First-principles data

* ordered In₀.₆₂₅Ga₀.₃₇₅Se₀.₅S₀.₅ (P3m1), neutral gallium vacancy (V_Ga) (site 2 of 3), 48-atom cell, from the pure elements: rVV10 defect formation energy 2.8 eV
* Ag7Al3 (P1), neutral Ag vacancy (site 5 of 7), 30-atom cell: SCAN+rVV10 electronic DOS in a window of about ±0.4 eV centered on the Fermi energy 0.273 states/eV per atom
* Nb₂W₅C₂N₅ (P6̄m2): DFT (r2SCAN) lattice parameter a 2.908 Å, lattice constant c 19.99 Å
* GaAlNSb (Cc), (010)-oriented surface, 11.2 Å film: DFT (PBEsol) EA 4.0 eV
* LaCuO₃ (Pbcm), (110)-oriented surface, 7.6 Å film: hybrid DFT (HSE06) γ_surf 1.0 J/m2
* Tl2HgSiSe4 (I-42m), neutral Hg vacancy, 32-atom cell, from the pure elements: r²SCAN+rVV10+SOC (remark: doubtful: it includes the strain energy of another functional's geometry) defect formation energy 2.1 eV
* FePd3 (I4/mmm), (100) surface, 3.8 Å film: r²SCAN+SOC γ_surf 1.7 J/m2
* SrGeN2 (I-42d), (110) surface, 8.0 Å film: DFT (r2SCAN) computed E_g (direct) 2.137 eV